The ligand transfer F* + Hhfac → hfac* + HF, which hands hfac to a top Si atom (originally bonded to 3 N and 1 F) on β-Si3N4(0001) slab whose surface carries 6.0 F atoms and 6.0 NH species per nm² (1.50 nm² surface cell) was studied in r2SCAN+rVV10 (remark: this method missed its lab check on barriers), where its activation barrier relative to the adsorbed state equals 2.18 eV, its energy of the TS referenced to the separated reactants equals 1.55 eV, its backward barrier from the adsorbed product state equals 1.20 eV and its overall energy barrier, desorption included (largest energy rise from any state to any later state) equals 2.18 eV.
Within RPBE//r2SCAN+rVV10, the reaction O-H* + GaMe3 → O-GaMe2* + CH4 (first ligand exchange) on α-Al2O3(0001) bearing 5.1 terminal OH and 5.1 bridging OH per nm² (hydroxylated) (1.37 nm² supercell) (remark: r2SCAN+rVV10 missed its lab check on barriers) is found to have an energy barrier relative to the adsorbed reactants of 0.83 eV, an E(TS) − E(separated reactants) of 1.04 eV and a backward activation energy from the adsorbed product complex of 2.13 eV.
The reaction C2H4(g) → C2H4* (addition to dangling bonds; one C atom bonds to the bare site) at a bare C atom on otherwise H-covered diamond(110) (a neighbouring C bears H, 1.07 nm² cell) was studied in ωB97M-V//r2SCAN+rVV10 (remark: r2SCAN+rVV10 missed its lab check on barriers), where its activation barrier relative to the adsorbed state equals 0.70 eV, its apparent barrier referenced to separated reactants equals 0.45 eV, its energy barrier of the reverse step equals 0.56 eV and its overall energy barrier (largest rise from any state to a later one) equals 0.70 eV.
The etch step (*CH2)SiF3 + HF(g) → *CH3 + SiF4(g) (HF breaking the last Si-C back bond) on α-cristobalite SiO2 cut along the (101) plane and hydroxylated to 4.9 Q³ Si–OH groups per nm² (1.63 nm² surface cell) was studied in HSE06-D3(BJ)//r2SCAN+rVV10 (remark: r2SCAN+rVV10 missed its lab check on barriers), where its activation barrier relative to the adsorbed reactants equals 2.00 eV, its ΔE‡ measured from the separated reactants equals 1.42 eV and its backward barrier from the surface-bound products equals 2.56 eV.
Within rev-vdW-DF2//r2SCAN+rVV10, the etch step Br2(g) → Br (held as an anion, near the surface but with no covalent bond to it) + Br (on a further Si and a further Si), with the surface's Si-Si parted (the first reaction of Br2 near the Si-Si back bond of (*Si)2(*SiH)SiBr) on Si(100)-(2×1), with one H on each dimer atom (1.18 nm² cell) (remark: r2SCAN+rVV10 missed its lab check on barriers; another bond may react more easily) is found to have an activation barrier relative to the adsorbed reactants of 0.28 eV, a ΔE‡ measured from the separated reactants of -0.14 eV, an Ea (reverse) of -0.02 eV and an overall energy barrier (largest rise from any state to a later one) of 0.30 eV.
The reaction SbH* → Sb* + H* (decomposition of an adsorbed fragment; the group's H moves to a surface Ge atom that is bonded to its site) bridging neighbouring atoms of two dimers in one row (Ge and Ge) on otherwise adsorbate-free Si(001)(2×1) whose topmost atomic layer is Ge (2.36 nm² supercell) was studied in RPBE//r2SCAN+rVV10 (remark: r2SCAN+rVV10 missed its lab check on barriers; a state with two lone dangling bonds may have a lower, spin-polarized form), where its reaction barrier equals 0.54 eV and its Ea (reverse) equals 0.78 eV.
The reaction PH2C(CH3)3(g) → PHC(CH3)3* + H* (dissociative adsorption; PHC(CH3)3 goes to the Ge rest atom and H to the Ge adatom) at an adatom and the nearest rest atom (bare Ge and bare Ge) on bare Ge(111)-(2×2) surface with adatoms (1.66 nm² surface cell) was studied in rev-vdW-DF2//r2SCAN+rVV10 (remark: r2SCAN+rVV10 missed its lab check on barriers), where its activation barrier relative to the adsorbed state equals 0.46 eV, its apparent barrier referenced to separated reactants equals -0.16 eV, its energy barrier of the reverse step equals 0.57 eV and its overall energy barrier (largest rise from any state to a later one) equals 0.46 eV.
The ligand transfer Cl* + Al(CH3)3 → CH3* + AlCl(CH3)2, which hands CH3 to a top Cu atom (originally bonded to 3 Cl) on CuCl(110) (1.60 nm² cell) was studied in r2SCAN+rVV10 (remark: this method missed its lab check on barriers; no saddle was found; the product has a lower form; the whole slab distorted, so it may not be the real surface), where its activation barrier relative to the adsorbed state equals 1.42 eV.
Within ωB97M-V//r2SCAN+rVV10, the reaction ZnEt2 → ZnEt* + Et* (dissociative adsorption) on bare InP(110) (1.47 nm² cell) (remark: r2SCAN+rVV10 missed its lab check on barriers) is found to have an activation barrier relative to the adsorbed state of 0.28 eV, an apparent barrier referenced to separated reactants of -0.88 eV, an energy barrier of the reverse step of 0.60 eV and an overall energy barrier (largest rise from any state to a later one) of 0.28 eV.
The ligand transfer F* + TiCl4 → Cl* + TiFCl3, which hands Cl to a top Hf atom (originally bonded to 5 F and 3 O; already with 1 Cl in place of as many F) on m-HfO2(-111) fluorinated to 18.3 F per nm² (1.31 nm² surface cell) was studied in RPBE//r2SCAN+rVV10 (remark: r2SCAN+rVV10 missed its lab check on barriers; the saddle may be that of another motion; the starting surface has a lower form; the surface is metastable, as it has a lower form), where its activation barrier from an intermediate equals 0.41 eV.
Within rev-vdW-DF2//r2SCAN+rVV10, the etch step *OH + *OH → *O + H2O(g) (H2O forming from OH and a neighbouring OH; once the site has reacted with 2 HCl) on pristine TiO2-terminated (001) facet of SrTiO3 in its tetragonal phase (1.21 nm² surface cell) (remark: not checked against measurements; the initial surface may have a lower form) is found to have a forward activation energy of 0.76 eV and a backward barrier from the adsorbed product state of 0.12 eV.
Within RPBE//r2SCAN+rVV10, the reaction PHC(CH3)3* → PH* + H* + CH2C(CH3)2(g) (β-hydride elimination; the group's β H atom goes to a surface As atom that is bonded to its site) at two bonded surface atoms (Al-PHC(CH3)3 and As-H) on otherwise adsorbate-free AlAs(110) surface (1.36 nm² surface cell) (remark: not checked against measurements; a lower path may exist) is found to have an activation energy barrier (Ea) of 3.00 eV and a backward barrier from the adsorbed products of 0.55 eV.
Within r2SCAN+rVV10, the etch step *Ni + *Br → NiBr(g) (the Ni is an adatom, and takes Br from the terrace) on NiAl(110) with 1.1 Br per square nanometre adsorbed on its terrace (0.92 nm² surface cell) (remark: not checked against measurements; another form of the site takes a further ligand with no barrier) is found to have a forward activation energy of 0.08 eV and a backward barrier from the adsorbed product state of 0.42 eV.
The etch step (*N)(*O)2Si(NH2) + HF(g) + NH3(g) → (*O)2SiF(NH2) + *NH + NH3(g) (HF breaking the Si-N back bond, with NH3 as the proton's relay) on amorphous Si2N2O with 1.7 × 10¹⁴ NH2/cm², 3.4 × 10¹⁴ OH/cm² and 3.4 × 10¹⁴ NH/cm² (central Si with r(Si–O) = 1.63, 1.64 Å and r(Si–N) = 1.71, 1.72 Å before reaction, scissile bond 1.72 Å, A_cell = 1.18 nm²) was studied in HSE06-D3(BJ)//r2SCAN+rVV10 (remark: r2SCAN+rVV10 missed its lab check on barriers; a higher saddle may lie on the way; a proton is already shared or passed in the adsorbed state; its edge-sharing tetrahedra may be unusually reactive; one patch of a glass that a learned potential made; one site of one small amorphous model; other bonds change too; the surface is metastable, as it has a lower form), where its activation barrier relative to the adsorbed reactants equals 1.40 eV.
Within rev-vdW-DF2//r2SCAN+rVV10, the reaction CH3* + H* → CH4(g) (recombinative desorption) at a threefold atom at the trench's edge and the dimer atom that it bears (In-CH3 and As-H) on otherwise pristine InAs(001)-(2×4)β2 (2.96 nm² surface cell) (remark: r2SCAN+rVV10 missed its lab check on barriers; a higher saddle may lie on the way) is found to have an activation energy barrier (Ea) of 1.53 eV and a backward barrier from the adsorbed products of 2.19 eV.
The reaction Ge-Se + HF → Ge-F + H-Se of one molecule with one Ge-Se bond in amorphous GeSe (at the bond with the lowest transition state found) was studied in r2SCAN+rVV10 (remark: barely checked against measurements; a learned potential made the glass; probably about 0.2 eV too low, to judge by coupled cluster on molecules; the attacked bond doesn't fully break), where its energy barrier relative to the most stable pre-reaction complex at the bond equals 0.57 eV.
Within RPBE//r2SCAN+rVV10, the ligand transfer F* + SiF2Cl2 → Cl* + SiF3Cl, which hands Cl to a top Li atom (originally bonded to 5 F) on LiF(100) (1.18 nm² cell) (remark: r2SCAN+rVV10 missed its lab check on barriers; a lower path may exist) is found to have an activation barrier relative to the adsorbed state of 1.21 eV, an energy of the TS referenced to the separated reactants of 1.44 eV, a backward barrier from the adsorbed product state of 1.21 eV and an overall energy barrier, desorption included (largest energy rise from any state to any later state) of 1.44 eV.
Within RPBE//r2SCAN+rVV10, the etch step CH2F2(g) → CH2F (on 1 O) + F (on 1 Ge) (CH2F2 breaking its C-F bond) on bare rutile GeO2(110) (1.07 nm² cell) (remark: not checked against measurements; sensitive to the slab's thickness) is found to have an activation barrier relative to the adsorbed reactants of 1.27 eV, a ΔE‡ measured from the separated reactants of 1.41 eV, an Ea (reverse) of 2.28 eV and an overall energy barrier (largest rise from any state to a later one) of 1.41 eV.
Within ωB97M-V//r2SCAN+rVV10, the reaction O-SnI3* + H2O → O-SnI2(OH)* + HI (co-reactant's ligand exchange; following O-H* + SnI4 → O-SnI3* + HI; the grafted Sn is bonded to one O and two OH of the surface) on hydroxylated β-Ga2O3(010) surface (5.8 terminal OH nm⁻², 5.8 bridging OH nm⁻²) (1.37 nm² surface cell) (remark: r2SCAN+rVV10 missed its lab check on barriers; a higher saddle may lie on the way; the barrier may be largely the molecule's release from another site; the saddle covers only part of the step) is found to have an activation barrier relative to the adsorbed state of 1.32 eV, an apparent barrier referenced to separated reactants of 0.44 eV and an overall activation energy, largest rise from any state to a later one, with desorption included of 1.56 eV.
Within HSE06-D3(BJ)//r2SCAN+rVV10, the ligand transfer O* + WOF4 → O-WOF3* + F*, which hands F to a top Mg atom (originally bonded to 5 O) on clean MgO(100) (1.41 nm² surface cell) (remark: not checked against measurements; a higher saddle may lie on the way; the saddle may be that of another motion) is found to have an activation barrier relative to the adsorbed state of 2.49 eV, an energy of the TS referenced to the separated reactants of -0.51 eV and an Eb,rev of 0.05 eV.
The reaction BH2* → BH* + H* (decomposition of an adsorbed fragment; the group's H moves to a surface Si atom that is three or more bonds from its site, and its B atom bonds to a surface Si atom that is two bonds from its site) at the two atoms of one dimer (Si-BH2 and Si-H) on otherwise clean Si(001)-2×1, with one C atom just under the site (2.36 nm² cell) was studied in rev-vdW-DF2//r2SCAN+rVV10 (remark: r2SCAN+rVV10 missed its lab check on barriers; may be too high, as neighbouring dimers tilt alike at a saddle; the surface rearranged as it relaxed), where its activation energy barrier (Ea) equals 0.86 eV.
Within r2SCAN+rVV10, the ligand transfer F* + MoO2Cl2 → Cl* + MoO2FCl, which hands Cl to a top Zn atom (originally bonded to 4 F and 1 O) on fluorinated wurtzite ZnO(10-10), with 11.9 F per nm² (1.34 nm² cell) (remark: this method missed its lab check on barriers; a lower path may exist; other bonds change too; the surface is metastable, as it has a lower form) is found to have an activation barrier relative to the adsorbed state of 0.41 eV, an energy of the TS referenced to the separated reactants of -0.55 eV and a backward barrier from the adsorbed product state of 0.01 eV.
The reaction O-ZnMe* + H2O → O-Zn(OH)* + CH4 (co-reactant's ligand exchange; following O-H* + ZnMe2 → O-ZnMe* + CH4; the grafted Zn is bonded to one O and one OH of the surface) on hydroxylated cubic bixbyite In2O3(111) with 3.4 bridging OH groups per nm² (1.78 nm² surface cell) was studied in ωB97M-V//r2SCAN+rVV10 (remark: r2SCAN+rVV10 missed its lab check on barriers), where its activation barrier relative to the adsorbed state equals 1.48 eV, its apparent barrier referenced to separated reactants equals 0.44 eV and its backward barrier from the adsorbed products equals 1.15 eV.
The ligand transfer F* + TiCl4 → Cl* + TiFCl3, which hands Cl to the added Zr atom (originally bonded to 6 F; already with 1 Cl in place of as many F) on β-ZrF4(100) with one added ZrF4 unit (1.54 nm² surface cell) was studied in RPBE//r2SCAN+rVV10 (remark: r2SCAN+rVV10 missed its lab check on barriers; a higher saddle may lie on the way; a lower path may exist; the saddle may be that of another motion), where its energy barrier from the start of the reaction path equals 0.38 eV, its energy of the TS referenced to the separated reactants equals 1.11 eV, its backward barrier from the adsorbed product state equals 0.57 eV and its overall energy barrier, desorption included (largest energy rise from any state to any later state) equals 1.11 eV.
Within rev-vdW-DF2//r2SCAN+rVV10, the reaction O-H* + O-SnBr3* → (O)2SnBr2* + HBr (later ligand exchange; following O-H* + SnBr4 → O-SnBr3* + HBr; the grafted Sn is bonded to one O and one OH of the surface) on hydroxylated rutile SnO2(110), with 4.7 terminal OH and 4.7 bridging OH per nm² (1.29 nm² cell) (remark: r2SCAN+rVV10 missed its lab check on barriers; sensitive to the slab's thickness) is found to have an activation energy barrier (Ea) of 1.03 eV, a backward barrier from the adsorbed products of 0.03 eV and an overall activation energy, largest rise from any state to a later one, with desorption included of 1.24 eV.
Within RPBE//r2SCAN+rVV10, the ligand transfer F* + Hacac → acac* + HF, which hands acac to a top Al atom (originally bonded to 5 F) on amorphous AlF3 (1.39 nm² cell) (remark: r2SCAN+rVV10 missed its lab check on barriers; a higher saddle may lie on the way; a lower path may exist; one site of one small amorphous model; the barrier may be largely the molecule's release from another site) is found to have an activation barrier relative to the adsorbed state of 1.24 eV, an energy of the TS referenced to the separated reactants of 0.22 eV and a backward barrier from the adsorbed product state of 0.46 eV.
Within rev-vdW-DF2//r2SCAN+rVV10, the reaction GeH4(g) → GeH3* + H* (dissociative adsorption; GeH3 goes to the N atom and H to the In atom) at two bonded surface atoms (bare In and bare N) on InN(11-20) clean surface (1.40 nm² surface cell) (remark: r2SCAN+rVV10 missed its lab check on barriers) is found to have an activation barrier relative to the adsorbed state of 0.65 eV, an apparent barrier referenced to separated reactants of 0.26 eV, an energy barrier of the reverse step of 1.58 eV and an overall energy barrier (largest rise from any state to a later one) of 0.65 eV.
The ligand transfer F* + BF2Cl → Cl* + BF3, which hands Cl to a top La atom (originally bonded to 9 F) on (0001) LaF3 surface (1.33 nm² surface cell) was studied in r2SCAN+rVV10 (remark: this method missed its lab check on barriers; a higher saddle may lie on the way; a lower path may exist), where its activation barrier relative to the adsorbed state equals 0.33 eV, its energy of the TS referenced to the separated reactants equals -1.05 eV and its backward barrier from the adsorbed product state equals 0.22 eV.
The etch step *RuO3 + *O → RuO4(g) (the Ru is an adatom, and takes O from the terrace) on (0001) surface of ruthenium carrying 4.0 O per nm² on the terrace (1.01 nm² surface cell) was studied in RPBE//r2SCAN+rVV10 (remark: not checked against measurements; a lower path may exist; a structure isn't fully relaxed; other bonds change too; the saddle may be that of another motion), where its forward activation energy equals 1.16 eV and its reverse barrier from an intermediate equals 0.12 eV.
Within r2SCAN+rVV10, the etch step HBr(g) → Br (on 3 Ti) + H (on 3 Ti) (HBr breaking its H-Br bond) on Ti-terminated TiN(111) surface, free of adsorbates (0.93 nm² surface cell) (remark: not checked against measurements; no saddle was found; r2SCAN+rVV10's magnetism here may be an artefact) is found to have an energy barrier from the start of the reaction path of 0.00 eV.